Simulation summary

According to DFT-PBEsol, the C54 TiSi2(001)/C/C54 TiSi2(001) stack with an interfacial C coverage of 3.4 atoms/nm² (bottom-to-top sequence, in-plane close-packed directions aligned, indexed with a < b < c) (remark: the same calculation in r2SCAN missed its lab check; an idealized interface) has a lowest work of separation over all cuts of 3.23 J/m^2.